Formula & Symmetry & System & Theory & Remark & Result & experimental value \\
\hline
hcp lanthanum & - & - & PET-OMat-S (machine-learned potential) & - & lowest optical phonon frequency at Γ (imaginary shown as negative) 14.02 cm-1 & - \\
monoclinic Re4S3Se5 & Cm & - & PBE+D3(BJ) & - & heat of formation -0.3 eV atom⁻¹ & - \\
tetragonal CsBrF & I4/mmm & - & r2SCAN & - & computed energy band gap 3.0 eV & - \\
trigonal SnSi5 & P3m1 & - & LDA & - & heat of formation 0.1 eV atom⁻¹ & - \\
Be2Cd2SeTe3 & R3m & - & PBE & - & effective mass of electrons 0.13 m0 & - \\
orthorhombic Nd3Ni2Si3 & Cmcm & - & PBE & - & cell length a 4.120 Å; unit-cell edge length b 10.98 Å; c-axis lattice parameter 14.26 Å & - \\
trigonal Al2PAs & P3m1 & - & GFN1-xTB (tight binding) & - & shear modulus (VRH average) 32.45 GPa; VRH-averaged elastic modulus E 84.09 GPa; second-order elastic constant C11 120.0 GPa; second-order elastic constant C12 46.74 GPa; second-order elastic constant C13 38.81 GPa; second-order elastic constant C33 128.4 GPa & - \\
cubic HfZr2In & Fm-3m & - & PET-OMat-S (machine-learned potential) & - & volume per atom 22 Å^3/atom & - \\
CoSi & P63/mmc & - & PBEsol & - & crystal density 5.017 g/cm3; average nearest-neighbor distance 2.220 Å; cell length a 3.870 Å; c-axis lattice parameter 4.440 Å; shortest Co nearest-neighbor distance 2.220 Å & CoSi (P213): density 6.582 g/cm³ (X-ray) \\
Ru3Ir & P-3m1 & - & r2SCAN & - & cell length a 2.715 Å; c-axis lattice parameter 17.22 Å; crystal density 14.97 g/cm3; average nearest-neighbor distance 2.642 Å; smallest first-neighbour distance of iridium 2.675 Å; longest Ir bond length in the first coordination shell 2.756 Å & - \\
monoclinic AuInSn3 & Cc & - & r2SCAN & - & volume per atom 25 Å^3/atom & - \\
orthorhombic copper germanium selenide & Imm2 & +0.5% biaxial strain parallel to (001) & PBEsol & - & mean density of states in a window of roughly ±0.2 eV centred on EF 0.157 states/eV per atom; strain energy 0.125 meV per atom & - \\
orthorhombic PdAs & Cmc21 & with the lattice vectors of NiAs & PBEsol & - & mean density of states in a window of roughly ±0.4 eV centred on EF 0.328 states/eV per atom & - \\
tetragonal Sr2InNbO6 & P4/mmm & - & HSE03 & - & computed energy band gap 1.1 eV & - \\
orthorhombic Cu3Zn & Pmmm & - & PBE & doubtful: it includes the strain energy of another functional's geometry & heat of formation 0.0 eV atom⁻¹ & Cu3Zn (phase not stated): formation enthalpy -30.1 kJ/mol (298 K) \\
tetragonal K2TaSbO6 & P4/mmm & - & HSE06@PBE & - & computed energy band gap 2.4 eV & - \\